First-principles data

1. Ge1 La4 Sb1, slab model of the (001) surface, approximately 9 Å thick, indexed in the ordered unit cell, with Bi on the outermost Sb sites: HSE calculated band gap 0.0 eV
2. Ca3PbCu4As4F4 (space group I4mm): r²SCAN density 5.838 g/cm³, mean distance to the nearest neighbour 2.387 Å, lattice constant a 5.544 Å, lattice constant c 17.72 Å, mean distance from Ca to its 4 nearest neighbours 2.291 Å, mean distance from Pb to its 4 nearest neighbours 2.737 Å
3. perovskite YRuO3, (100)-oriented surface, 11.6-Å-thick slab: r²SCAN magnetic moment 0.2 μB/atom
4. tetragonal Co2 Cs1 P2 (space group I4/mmm, tetragonal): GGA-PBEsol formation energy -0.6 eV/atom
5. trigonal Mn2 Ni1 O8 (space group P-3, trigonal), free-standing 2D crystal, 3L: rVV10 electron affinity 7.4 eV
6. orthorhombic In1 Ni2 Sb1 Ti1 Zr1 (space group Fdd2, orthorhombic): r2SCAN+rVV10 (remark: doubtful) electron effective mass 0.63 m_e
7. tetragonal Ba1 Ge1 Ir1 (space group P4/nmm, tetragonal), (100)-oriented surface, 6.3-Å-thick slab: HISS+SOC density of states within about 0.2 eV of the Fermi level 0.370 states/eV per atom
8. rhombohedral Au1 Rh4 Ti3 (space group R-3m, rhombohedral), (10-10)-oriented surface, 5.0-Å-thick slab: GGA-PBEsol surface energy 2.1 J/m2